When PtPdSe₄ (001) (P2₁/c) (thickness t = 8.9 Å) is calculated with HSE06@PBE, the calculated minimum direct band gap is 0.956 eV.